Calculated properties

Compound	Space group	Case	Functional	Remark	Result
SF6 on chlorine-terminated monoclinic HfO2(-111) with terminal and bridging Cl densities of 2.3 and 6.9 per nm²	-	undissociated, 0.76 molecules/nm²	r2SCAN+rVV10	-	adsorbate charge state from Bader charge analysis (net charge, electron gain negative) -0.02 e; vacuum level shift ΔE_vac due to adsorption -0.07 eV
two-atom system of uncharged Br and Hg in free space	-	ΔE = E_pair − ΣE_atom, lowest electronic state identified	scalar-relativistic r2SCAN	not checked against measurements	E_int at R = 0.8 Å 621.7 eV; E_int at R = 0.9 Å 382.4 eV; E_int at R = 1 Å 237.6 eV; E_int at R = 1.1 Å 149.9 eV; E_int at R = 1.2 Å 96.01 eV; E_int at R = 1.3 Å 62.13 eV
a Si dangling bond (backed by two O and one Si) with added OH near the interface of SiO2 on Si0.75Ge0.25(110) strained to Si	-	1.4 Å into the amorphous SiO2 from interface 1	HSE06 hybrid DFT	one site in one model; the site was built around H, so may be tight; a lower structure may be missing; not checked against measurements	passivation reaction energy (negative if exothermic) exchanging atoms with O2 molecules and H2 molecules (Fermi level at mid-gap of Si0.75Ge0.25) -4.98 eV; passivation reaction energy (negative if exothermic) from H2O, releasing 1/2 H2 (Fermi level at mid-gap of Si0.75Ge0.25) -2.37 eV
gaseous Ta(GeH3)Cl4⁺	-	doublet, rearranged, cation of: tetrachloro(germyl)tantalum	ωB97X-D3(BJ)	-	zero-point energy 0.819 eV
methylated amorphous SiO2 (a model of SiOCH), with 2.8 Si-CH3 and 1.4 OH per nm²	-	reaction BuNH2 → C4H10N* + H* (by N-H scission, opening one of the surface's Si-O bonds; BuNH2 = butylamine), 1.45 nm² cell	rev-vdW-DF2//r2SCAN+rVV10	not checked against measurements; one patch of a glass that a learned potential made; the slab may have a lower form	final-state energy with products adsorbed, relative to reactants at infinite separation -0.50 eV
gas-phase reaction Al(CH3)ClF → AlF + CH3Cl	-	-	optB88-vdW//PBE0-D3(BJ)	the same calculation in ωB97M-V missed its lab check on main-group barriers; a bond opens before this saddle, over an unknown barrier	ΔH‡(298 K), single step 377.4 kJ mol⁻¹
amorphous InGaZnO4	-	O atom (bonded to 1 In, 2 Ga and 1 Zn at 1.89 to 2.18 Å), quenched, defect-free, sample ID 6	LAK on r2SCAN geometries	such values missed their lab check; a learned potential made the glass	nuclear quadrupole coupling constant C_Q of ¹⁷O 2.08 MHz
a free-standing (011) film of 8 cation layers cut from polar orthorhombic (Pca21) ZrO2	-	polar axis c, in-plane lattice relaxed, with areas as cut, bare, faces named by its polarization as cut	r2SCAN+rVV10	not checked against measurements; the film left that phase as it relaxed, and what it became depends on the search	average bond length in cation layer 7 from the positive polar surface 2.145 Å; average bond length in cation layer 8 from the positive polar surface 2.116 Å
amorphous Si28B6P4O75 (BPSG, 3 B : 2 P : 14 Si)	-	one He atom, at one cell's bottleneck, in a ring of 5 Si, 3 B, 1 P and 9 O atoms, centred 1.91 Å from the nearest atom of the undisturbed glass, closest contact He to B 2.22 Å	PBE0-D3(BJ) on r2SCAN+rVV10 geometries	not checked against measurements; the glass is a bond-switching model	energy barrier for permeation from the gas phase to the highest saddle point on the most favourable path through the glass 0.34 eV; diffusion barrier (highest point on the lowest-barrier path through the glass, relative to the lowest-energy site) 0.40 eV
the gas-phase ion-pair formation e⁻ + ZrCp → Zr⁺ + Cp⁻ + e⁻	-	-	CCSD(T)//ωB97X-D3(BJ)	not checked against measurements; a ground state's spin is unsure; an atom's spin-orbit lowering may be too small	reaction threshold energy from thermochemistry at 0 K 8.84 eV
AlBr2I → AlBr2 + I (gas phase)	-	-	B2GP-PLYP-D3(BJ)//ωB97X-D3(BJ)	not checked against measurements	energy required to break the bond at T = 0 K 3.38 eV
reaction CH3C(O)CHCCHC* + O* → CH2C(O)CHCCHC* + OH* on the Ir(111) surface	-	-	r2SCAN+rVV10//rev-vdW-DF2	not checked against measurements	ΔE_rxn (species adsorbed separately) -0.01 eV
amorphous Si36N22C28H54 (SiCN:H, [H] = 39 at.%)	-	reaction Si-CH3 + HCl → Si-Cl + CH4 of one molecule with one Si-CH3 bond, for one 1.87 Å Si–C bond selected for low transition-state energy, attacked Si coordinated by 1 N and 3 C, leaving C by 3 H and 1 Si, at 111°, 111° and 112° to the breaking bond	rev-vdW-DF2 on r2SCAN+rVV10 geometries	barely checked against measurements; the glass is a bond-switching model; probably about 0.2 eV too low, to judge by coupled cluster on molecules; the highest of 2 saddles; a higher saddle may lie on the way	TS energy (relative to the isolated molecule and bare glass) 0.58 eV; barrier height from the molecule's lowest-energy configuration adjacent to the bond 0.83 eV
polar orthorhombic (Pca2_1) Hf0.5Zr0.5O2, La on 3.12% of cation sites, Al on 3.12% of cation sites, compensating O vacancies on 1.56% of O sites	-	cell and ions relaxed to zero stress, single Hf15Zr15LaAlO63 SQS cell, single-domain state, 1 along the long axis, 3 along P measured from the fluorite phase	r2SCAN meta-GGA	not checked against measurements	piezoelectric coefficient d33 -2.4 pm/V; piezoelectric coefficient d31 -2.8 pm/V; piezoelectric coefficient d32 -3.0 pm/V; piezoelectric coefficient d15 -2.9 pm/V; piezoelectric coefficient d24 6.2 pm/V; substrate-clamped piezoelectric response d33,f along c -4.09 pm/V
an SnS-type monolayer of SnS	-	at +2% strain along the armchair axis with the other axis held, in a form with the polar displacement turned along the zigzag axis, on the polar form's lattice	r2SCAN meta-GGA	not checked against measurements	energy relative to the polar phase 284.58 meV per 4-atom cell
zinc-blende SiGe	-	vacancy–P complex (V_Si–P_Ge), an ordered alloy, charge -2, spin 1/2, about Cs symmetry, nucleus: Si with 4 Ge at 2.40 to 2.41 Å, 6.22 Å from the atom with the most spin, mean of 2 alike	HSE06 hybrid DFT	-	integrated spin magnetization in the atom's Voronoi volume 0.009 electrons; net s-electron spin within the atom's projector augmented-wave sphere 0.001 electrons; site-projected net spin of p character (PAW sphere) 0.003 electrons
Mo2C	Pbcn	Cu migration by the interstitial mechanism, axes a < c < b	optB86b-vdW on r2SCAN geometries	not checked against measurements	energy barrier for migration parallel to [001] 1.53 eV; 3D migration barrier 2.27 eV; formation energy of the highest transition state for Cu migration, referenced to bulk Cu 5.31 eV
diamond-cubic Ge	No. 227	H–vacancy complex (H_i–V_Ge), N↑ − N↓ equivalent to 1 μB at q = 0 and 0 μB at q = -1	HSE06 hybrid DFT	the spin is unsure; such values missed their lab check	relaxation energy in charge state 0, from the equilibrium geometry of charge state -1 0.10 eV; dimensionless Huang–Rhys coupling constant S for the defect relaxing in charge state 0 from its charge -1 geometry 8.7; effective phonon energy at charge 0, 0/-1 configuration coordinate 11 meV; relaxation energy in charge state -1, from the equilibrium geometry of charge state 0 0.14 eV; dimensionless Huang–Rhys coupling constant S for the defect relaxing in charge state -1 from its charge 0 geometry 11; effective phonon energy at charge -1, 0/-1 configuration coordinate 13 meV
gas-phase dissociation GaMe2(AsH3) → GaMe(AsH3) + CH3	-	-	B2GP-PLYP-D3(BJ)//ωB97X-D3(BJ)	not checked against measurements	energy required to break the bond at T = 0 K 1.49 eV
AlH2(acac) adsorbed on Al/Ni-terminated NiAl(110)	-	acac: acetylacetonate	rev-vdW-DF2	this method missed its lab check	adsorption energy E_ads (negative = bound) -1.94 eV; formation energy ΔEf with respect to solid aluminum and gaseous CH4, H2O and H2 2.30 eV
gas-phase reaction Ru(EtCp)Et(CO)2 → RuEt(CO)2 + EtCp	-	-	PBE0-D3(BJ)	not checked against measurements	bond dissociation enthalpy at 298 K 352.8 kJ mol⁻¹; reaction entropy ΔSr (298 K, 1 bar) 216 J/(mol K)
β-Si3N4(0001) with a mixed termination of 6.0 OH nm⁻² and 6.0 NH nm⁻²	-	etch step (*N)2(*NH)Si(OH) + HF(g) → (*N)2SiF(OH)···*NH2 (HF adding across the Si-N back bond (to *NH)), cell area 1.50 nm²	HSE06-D3(BJ)//r2SCAN+rVV10 with a CCSD(T) cluster correction	r2SCAN+rVV10 missed its lab check on barriers; the surface is metastable, as it has a lower form	energy barrier from the adsorbed reactants to the transition state 1.23 eV; transition-state energy relative to the separated reactants 0.77 eV; reverse energy barrier ΔE‡ relative to an intermediate 0.18 eV
amorphous In-Ga-Zn oxide (In:Ga:Zn = 5:1:3)	-	O atom (bonded to 3 In and 1 Zn; 2.62 Å from the defect) at an O vacancy holding one H (charge -1; as H on metal; the missing O was bonded to 3 In and 1 Zn; nearest metals In at 1.7 Å, Zn at 2.1 Å, In at 2.5 Å, In at 2.6 Å and In at 3.4 Å)	r2SCAN meta-GGA	not checked against measurements; a learned potential made the glass; it may ionize in a larger cell; metals trap two of the electrons, and in HSE06 such forms are almost never as stable as charge +1; without the cell's charged background, about 0.2 eV higher per unit of positive charge; with the core hole its sign may differ	initial-state contribution to the O 1s binding energy shift from the average over O atoms in the defect-free film -0.25 eV; initial-state O 1s core-level binding energy shift relative to the same atom in the defect-free structure -0.32 eV
clean Ru(0001) surface	-	reaction Ru(cymene)(chd) → C16H21Ru* + H* (by C-H scission; Ru(cymene)(chd) = (1,3-cyclohexadiene)(p-cymene)ruthenium) at a full inhibitor layer of aniline (bound by aniline → C6H6N* + ½ H2; 1.9 per nm²), less one molecule per cell,, surface cell area 1.57 nm²	rev-vdW-DF2//r2SCAN+rVV10	not checked against measurements; a higher saddle may lie on the way; crowded by its periodic images	Ea from the adsorbed state 0.36 eV